Calculated properties

Calculations on polar orthorhombic (Pca21) ZrO2 with Si on 3.12% of the cation sites and uncompensated vacancies on 3.12% of the O sites (stress-free, one quasi-random Zr31SiO62 cell, single domain, axis 1 the long one and 3 along the polarization as counted from fluorite) with r2SCAN+rVV10 (remark: not checked against measurements) yield an elastic constant C11 of 353 GPa, an elastic constant C22 of 372 GPa, an elastic constant C33 of 343 GPa, an elastic constant C23 of 126 GPa, an elastic constant C13 of 109 GPa and an elastic constant C12 of 144 GPa.
With r²SCAN, we obtain for polar orthorhombic (Pca21) Hf0.5Zr0.5O2 with Ca on 3.12% of the cation sites and compensating vacancies on 1.56% of the O sites ((111) film at -2% biaxial strain, one quasi-random Zr16Hf15CaO63 cell, single domain, axis 1 the long one and 3 along the polarization as counted from fluorite) (remark: not checked against measurements) an elastic constant C11 of 405 GPa, an elastic constant C22 of 403 GPa, an elastic constant C33 of 396 GPa, an elastic constant C23 of 137 GPa, an elastic constant C13 of 133 GPa and an elastic constant C12 of 166 GPa.
Calculations on polar orthorhombic (Pca21) HfO2 with Mg on 3.12% of the cation sites and compensating vacancies on 1.56% of the O sites ((001) film at +2% biaxial strain, one quasi-random Hf31MgO63 cell, single domain, axis 1 the long one and 3 along the polarization as counted from fluorite) with PBEsol (remark: not checked against measurements) yield an elastic constant C11 of 256 GPa, an elastic constant C22 of 356 GPa, an elastic constant C33 of 349 GPa, an elastic constant C23 of 107 GPa, an elastic constant C13 of 74 GPa and an elastic constant C12 of 78 GPa.
With r²SCAN, we obtain for wurtzite AlN with La on 16.7% of the cation sites (stress-free, one quasi-random Al40La8N48 cell, single domain) (remark: not checked against measurements) an elastic constant C11 of 287 GPa, an elastic constant C12 of 130 GPa, an elastic constant C13 of 103 GPa, an elastic constant C33 of 307 GPa and an elastic constant C44 of 81 GPa.
With r2SCAN+rVV10, we obtain for Sc-substituted wurtzite AlN (41.7% cation-site substitution) ((0001) film at -3% biaxial strain, one quasi-random Al28Sc20N48 cell, single domain) (remark: not checked against measurements) an elastic constant C11 of 318 GPa, an elastic constant C12 of 164 GPa, an elastic constant C13 of 142 GPa, an elastic constant C33 of 259 GPa and an elastic constant C44 of 76 GPa.
Calculations on polar orthorhombic (Pca21) HfO2 with La on 12.5% of the cation sites and compensating vacancies on 3.12% of the O sites (stress-free, one quasi-random Hf28La4O62 cell, single domain, axis 1 the long one and 3 along the polarization as counted from fluorite) with HSE06 (remark: not checked against measurements; the polar phase is strongly distorted) yield an elastic constant C11 of 278 GPa, an elastic constant C22 of 359 GPa, an elastic constant C33 of 354 GPa, an elastic constant C23 of 128 GPa, an elastic constant C13 of 108 GPa and an elastic constant C12 of 104 GPa.
Calculations on Lu-substituted wurtzite Al0.67Sc0.33N (4.17% cation-site substitution) (stress-free, one quasi-random Al30Sc16Lu2N48 cell, single domain) with r²SCAN (remark: not checked against measurements) yield an elastic constant C11 of 301 GPa, an elastic constant C12 of 147 GPa, an elastic constant C13 of 131 GPa, an elastic constant C33 of 199 GPa and an elastic constant C44 of 102 GPa.
With r2SCAN+rVV10, we obtain for the noncentrosymmetric orthorhombic Pca2₁ polymorph of ZrO2 ((111) film at -3% biaxial strain, single domain, axis 1 the long one and 3 along the polarization as counted from fluorite) (remark: not checked against measurements) an elastic constant C11 of 445 GPa, an elastic constant C22 of 403 GPa, an elastic constant C33 of 358 GPa, an elastic constant C23 of 131 GPa, an elastic constant C13 of 141 GPa and an elastic constant C12 of 193 GPa.
Calculations on wurtzite Al0.67Sc0.33N with Be on 18.8% of the cation sites and compensating vacancies on 6.25% of the N sites (stress-free, one quasi-random Al23Sc16Be9N45 cell, single domain) with r2SCAN+rVV10 (remark: not checked against measurements) yield an elastic constant C11 of 253 GPa, an elastic constant C12 of 139 GPa, an elastic constant C13 of 118 GPa, an elastic constant C33 of 172 GPa and an elastic constant C44 of 99 GPa.
Calculations on the noncentrosymmetric orthorhombic Pca2₁ polymorph of HfO2 ((001) film at +1% biaxial strain, single domain, axis 1 the long one and 3 along the polarization as counted from fluorite) with PBEsol (remark: not checked against measurements) yield an elastic constant C11 of 346 GPa, an elastic constant C22 of 390 GPa, an elastic constant C33 of 373 GPa, an elastic constant C23 of 122 GPa, an elastic constant C13 of 102 GPa and an elastic constant C12 of 125 GPa.
With PBEsol, we obtain for wurtzite GaN with Mg on 8.33% of the cation sites and O on 8.33% of the anion sites (stress-free, one quasi-random Ga44Mg4N44O4 cell, single domain) (remark: not checked against measurements) an elastic constant C11 of 320 GPa, an elastic constant C12 of 125 GPa, an elastic constant C13 of 93 GPa, an elastic constant C33 of 347 GPa and an elastic constant C44 of 84 GPa.
Calculations on polar orthorhombic (Pca21) ZrO2 with Si on 6.25% of the cation sites ((001) film at -1% biaxial strain, one quasi-random Zr30Si2O64 cell, single domain, axis 1 the long one and 3 along the polarization as counted from fluorite) with PBEsol (remark: not checked against measurements) yield an elastic constant C11 of 325 GPa, an elastic constant C22 of 362 GPa, an elastic constant C33 of 379 GPa, an elastic constant C23 of 132 GPa, an elastic constant C13 of 111 GPa and an elastic constant C12 of 134 GPa.
With r²SCAN, we obtain for In/La co-substituted wurtzite AlN with cation-site fractions of 12.5% In and 12.5% La (stress-free, one quasi-random Al36In6La6N48 cell, single domain) (remark: not checked against measurements) an elastic constant C11 of 289 GPa, an elastic constant C12 of 125 GPa, an elastic constant C13 of 104 GPa, an elastic constant C33 of 290 GPa and an elastic constant C44 of 81 GPa.
With HSE06, we obtain for aluminum-doped wurtzite ZnO (8.33% of the cation sites) with 4.17% compensating cation vacancies (stress-free, one quasi-random Zn42Al4O48 cell, single domain) (remark: not checked against measurements) an elastic constant C11 of 198 GPa, an elastic constant C12 of 107 GPa, an elastic constant C13 of 92 GPa, an elastic constant C33 of 198 GPa and an elastic constant C44 of 43 GPa.
Calculations on wurtzite AlN with Mg on 25% of the cation sites and Hf on 25% of the cation sites (stress-free, one quasi-random Al24Mg12Hf12N48 cell, single domain) with PBEsol (remark: not checked against measurements) yield an elastic constant C11 of 260 GPa, an elastic constant C12 of 136 GPa, an elastic constant C13 of 126 GPa, an elastic constant C33 of 134 GPa and an elastic constant C44 of 93 GPa.
Calculations on polar orthorhombic (Pca21) ZrO2 with Cd on 9.38% of the cation sites and compensating vacancies on 4.69% of the O sites (stress-free, one quasi-random Zr29Cd3O61 cell, single domain, axis 1 the long one and 3 along the polarization as counted from fluorite) with PBEsol (remark: not checked against measurements; the polar phase is strongly distorted) yield an elastic constant C11 of 277 GPa, an elastic constant C22 of 352 GPa, an elastic constant C33 of 352 GPa, an elastic constant C23 of 133 GPa, an elastic constant C13 of 103 GPa and an elastic constant C12 of 125 GPa.
With LDA, we obtain for polar orthorhombic (Pca21) ZrO2 with Ga on 6.25% of the cation sites and compensating vacancies on 1.56% of the O sites ((001) film at +3% biaxial strain, one quasi-random Zr30Ga2O63 cell, single domain, axis 1 the long one and 3 along the polarization as counted from fluorite) (remark: not checked against measurements) an elastic constant C11 of 226 GPa, an elastic constant C22 of 336 GPa, an elastic constant C33 of 334 GPa, an elastic constant C23 of 115 GPa, an elastic constant C13 of 85 GPa and an elastic constant C12 of 60 GPa.
Calculations on polar orthorhombic (Pca21) Hf0.5Zr0.5O2 with Ti on 6.25% of the cation sites ((001) film at 0% biaxial strain, one quasi-random Hf15Zr15Ti2O64 cell, single domain, axis 1 the long one and 3 along the polarization as counted from fluorite) with LDA (remark: not checked against measurements) yield an elastic constant C11 of 398 GPa, an elastic constant C22 of 401 GPa, an elastic constant C33 of 384 GPa, an elastic constant C23 of 132 GPa, an elastic constant C13 of 121 GPa and an elastic constant C12 of 159 GPa.
With PBEsol, we obtain for Zn/Hf co-substituted wurtzite AlN with cation-site fractions of 25% Zn and 25% Hf (stress-free, one quasi-random Al24Zn12Hf12N48 cell, single domain) (remark: not checked against measurements) an elastic constant C11 of 269 GPa, an elastic constant C12 of 138 GPa, an elastic constant C13 of 124 GPa, an elastic constant C33 of 181 GPa and an elastic constant C44 of 81 GPa.
Calculations on the polar Pca2₁ phase of ZrO2 with 6.25 cat.% Ga and F on 3.12% of anion sites (stress-free, one quasi-random Zr30Ga2O62F2 cell, single domain, axis 1 the long one and 3 along the polarization as counted from fluorite) with PBEsol (remark: not checked against measurements) yield an elastic constant C11 of 320 GPa, an elastic constant C22 of 360 GPa, an elastic constant C33 of 367 GPa, an elastic constant C23 of 124 GPa, an elastic constant C13 of 100 GPa and an elastic constant C12 of 122 GPa.
With PBEsol, we obtain for Na/Sc co-substituted wurtzite ZnO with cation-site fractions of 4.17% Na and 4.17% Sc (stress-free, one quasi-random Zn44Na2Sc2O48 cell, single domain) (remark: not checked against measurements) an elastic constant C11 of 192 GPa, an elastic constant C12 of 119 GPa, an elastic constant C13 of 105 GPa, an elastic constant C33 of 191 GPa and an elastic constant C44 of 35 GPa.
With r²SCAN, we obtain for polar orthorhombic (Pca21) Hf0.5Zr0.5O2 with La on 6.25% of the cation sites and compensating vacancies on 1.56% of the O sites ((001) film at -1% biaxial strain, one quasi-random Hf15Zr15La2O63 cell, single domain, axis 1 the long one and 3 along the polarization as counted from fluorite) (remark: not checked against measurements) an elastic constant C11 of 376 GPa, an elastic constant C22 of 367 GPa, an elastic constant C33 of 383 GPa, an elastic constant C23 of 132 GPa, an elastic constant C13 of 119 GPa and an elastic constant C12 of 153 GPa.
With r2SCAN+rVV10, we obtain for polar orthorhombic HfO2 containing Sn on 3.12% of cation sites and uncompensated V_O on 3.12% of O sites (stress-free, one quasi-random Hf31SnO62 cell, single domain, axis 1 the long one and 3 along the polarization as counted from fluorite) (remark: not checked against measurements) an elastic constant C11 of 383 GPa, an elastic constant C22 of 388 GPa, an elastic constant C33 of 391 GPa, an elastic constant C23 of 126 GPa, an elastic constant C13 of 112 GPa and an elastic constant C12 of 143 GPa.
With r2SCAN+rVV10, we obtain for gallium-doped wurtzite ZnO (4.17% of the cation sites) with 2.08% compensating cation vacancies (stress-free, one quasi-random Zn45Ga2O48 cell, single domain) (remark: not checked against measurements) an elastic constant C11 of 200 GPa, an elastic constant C12 of 124 GPa, an elastic constant C13 of 110 GPa, an elastic constant C33 of 208 GPa and an elastic constant C44 of 36 GPa.
With r²SCAN, we obtain for ZnO (wurtzite, [V_O] = 6.25% of O sites, uncompensated) (stress-free, Zn48O45 cell, single domain) (remark: not checked against measurements) an elastic constant C11 of 196 GPa, an elastic constant C12 of 111 GPa, an elastic constant C13 of 95 GPa, an elastic constant C33 of 200 GPa and an elastic constant C44 of 40 GPa.
With r2SCAN+rVV10, we obtain for Lu-substituted wurtzite AlN (16.7% cation-site substitution) ((0001) film at +2% biaxial strain, one quasi-random Al40Lu8N48 cell, single domain) (remark: not checked against measurements) an elastic constant C11 of 310 GPa, an elastic constant C12 of 122 GPa, an elastic constant C13 of 117 GPa, an elastic constant C33 of 249 GPa and an elastic constant C44 of 114 GPa.
With LDA, we obtain for wurtzite AlN with In on 16.7% of the cation sites ((0001) film at +3% biaxial strain, one quasi-random Al40In8N48 cell, single domain) (remark: not checked against measurements) an elastic constant C11 of 311 GPa, an elastic constant C12 of 99 GPa, an elastic constant C13 of 105 GPa, an elastic constant C33 of 275 GPa and an elastic constant C44 of 107 GPa.
Calculations on polar orthorhombic (Pca21) HfO2 with N on 6.25% of the anion sites and compensating vacancies on 3.12% of the O sites (stress-free, Hf32O58N4 cell, single domain, axis 1 the long one and 3 along the polarization as counted from fluorite) with r²SCAN (remark: not checked against measurements) yield an elastic constant C11 of 365 GPa, an elastic constant C22 of 431 GPa, an elastic constant C33 of 430 GPa, an elastic constant C23 of 141 GPa, an elastic constant C13 of 108 GPa and an elastic constant C12 of 141 GPa.
With r²SCAN, we obtain for wurtzite Al0.67Sc0.33N doped with O (12.5% of anion sites), charge-compensated by cation vacancies (4.17% of cation sites) (stress-free, one quasi-random Al30Sc16N42O6 cell, single domain) (remark: not checked against measurements) an elastic constant C11 of 279 GPa, an elastic constant C12 of 137 GPa, an elastic constant C13 of 115 GPa, an elastic constant C33 of 191 GPa and an elastic constant C44 of 95 GPa.
With r²SCAN, we obtain for polar orthorhombic (Pca21) ZrO2 with Nd on 6.25% of the cation sites and compensating vacancies on 1.56% of the O sites ((001) film at +2% biaxial strain, one quasi-random Zr30Nd2O63 cell, single domain, axis 1 the long one and 3 along the polarization as counted from fluorite) (remark: not checked against measurements) an elastic constant C11 of 184 GPa, an elastic constant C22 of 328 GPa, an elastic constant C33 of 325 GPa, an elastic constant C23 of 100 GPa, an elastic constant C13 of 54 GPa and an elastic constant C12 of 50 GPa.
With HSE06, we obtain for zirconium-doped wurtzite AlN (18.8% of the cation sites) with 6.25% compensating cation vacancies (stress-free, one quasi-random Al36Zr9N48 cell, single domain) (remark: not checked against measurements) an elastic constant C11 of 304 GPa, an elastic constant C12 of 130 GPa, an elastic constant C13 of 115 GPa, an elastic constant C33 of 251 GPa and an elastic constant C44 of 96 GPa.
With PBEsol, we obtain for hexagonal wurtzite GaN ((0001) film at +3% biaxial strain, single domain) (remark: not checked against measurements) an elastic constant C11 of 292 GPa, an elastic constant C12 of 84 GPa, an elastic constant C13 of 81 GPa, an elastic constant C33 of 324 GPa and an elastic constant C44 of 95 GPa.